| Crystal | Symmetry | Functional | Result |
|---|---|---|---|
| KEuNi2As2 | P-3m1 | DFT-PBEsol | cell volume per atom 21 A^3/atom |
| ZrTa | P4/mmm | DFT-PBE | ΔEf 0.2 eV/atom |